Computed values

Task: estimate the DFT-r2SCAN result for Au2ZnSiTe4 (space group I-4, #82) (remark: without LO-TO splitting).
Answer: top optical phonon 325 cm-1

Task: estimate the rMS-RPBEl result for Bi4O4TeSe (space group Cmmm, #65).
Answer: energy of formation -0.74 eV/atom

Task: estimate the SCAN+rVV10 result for Te5Se3O16 (space group Pm) (remark: doubtful: the cell and its end members may not have kept one structure).
Answer: energy of mixing from SeO2 and TeO2 in the P42/mbc structure -7.041 meV/atom

Q: What does r2SCAN+SOC give for Ca2SeF2 (space group I4/mmm, #139) (remark: doubtful)?
A: The mean electron mass is 0.59 m_e.

Task: estimate the PET-OMAD-S (machine-learned potential) result for AgGa3As2Te2 (space group P-4m2, #115).
Answer: shear modulus (Hill average) 22.78 GPa, Young's modulus (Hill average) 59.89 GPa, elastic constant C11 88.02 GPa, elastic constant C12 28.55 GPa, elastic constant C13 43.07 GPa and elastic constant C33 78.66 GPa

Q: What does DFT-PBEsol give for SrMg2P2O8 (space group P-3, #147)?
A: The static permittivity is 7.9.

Task: estimate the DFT-r2SCAN result for In6NP4As (space group R3, #146) (+2% biaxial (0001) strain at constant perpendicular cell length).
Answer: energy relative to the unstrained cell 9.995 meV/atom and mean in-plane stress, positive in tension 3.142 GPa

Task: estimate the DFT-PBEsol result for Li2TlAsO4 (space group I-42m, #121).
Answer: volume 13.2 Å³/atom